First-principles data

- cobalt ditelluride (P63mc): r2SCAN+rVV10 average Bader volume of Co 11.9 Å^3, average Bader volume of Te 28.5 Å^3
- PdGeF6 (P-31c): DFT (r2SCAN) compression modulus 52 GPa
- Cu2Ir2Y3Si4 (Immm): DFT (r2SCAN) dNN(Cu–Si) 2.30 Å, dNN(Ir–Si) 2.40 Å, dNN(Y–Si) 3.03 Å, dNN(Y–Cu) 3.04 Å
- ZrSnB2O6 (R-3): DFT (r2SCAN) EFG tensor eigenvalue Vzz for Zr -1.89 ×10²¹ V/m², asymmetry parameter η of the Zr EFG tensor 0.00, unsigned quadrupole coupling constant (QCC) of Zr 8.03 MHz, highest ν_NQR(Zr) 2.41 MHz, EFG tensor eigenvalue Vzz for Sn -2.40 ×10²¹ V/m², asymmetry parameter η of the Sn EFG tensor 0.00
- Rh5Hf3 (Cmmm): DFT (r2SCAN) absorption cross section per unit volume of a small sphere in water from 400 to 700 nm 12 μm²/μm³, absorption cross section per unit volume of a small sphere in water from 700 to 1350 nm 4.5 μm²/μm³
- Sr2YRuO6 (P21/c): r2SCAN shifted to the HSE06 gap computed absorption edge offset above Eg 0.52 eV, direct optical absorption onset E_onset at 10 μm⁻¹ 3.08 eV, optical absorption coefficient for vertical transitions at a wavelength of 589 nm 0.00 per μm, ideal PCE at 0.5 μm absorber thickness (direct transitions only) 5.6 %
- Pt4Co3Fe2 (C2/m): DFT (r2SCAN) Fe 3d partial density of states at the Fermi level per eV per Fe atom 0.55, Co 3d partial density of states at the Fermi level per eV per Co atom 0.66, Pt 5d partial density of states at the Fermi level per eV per Pt atom 0.27
- In2ZnAg (Amm2): DFT (r2SCAN) computed bandgap energy 0.00 eV
- Cs2Sn2ICl5 (Amm2): r2SCAN+rVV10 shifted to the HSE06 gap computed absorption edge offset above Eg 0.04 eV, direct optical absorption onset E_onset at 10 μm⁻¹ 2.36 eV, optical absorption coefficient for vertical transitions at a wavelength of 589 nm 6.6 per μm, ideal PCE at 0.5 μm absorber thickness (direct transitions only) 29.4 %
- TmCd2 (P6/mmm): DFT (r2SCAN) mean Bader charge on thulium atoms 1.43 e, mean Bader charge on cadmium atoms -0.71 e
- GaNi8 (I4/mmm): DFT (r2SCAN) μ_Ga -0.03 μ_B
- Ba6AsP2N (P21/c): r2SCAN+rVV10 shifted to the HSE06 gap static index of refraction (electronic only) 2.78, ion-clamped dielectric constant 7.71, refractive index at 589 nm 3.58, long-wavelength refractive-index anisotropy 0.082, birefringence value (Δn) at λ = 589 nm 0.278, direct optical absorption onset E_onset at 1 μm⁻¹ 1.59 eV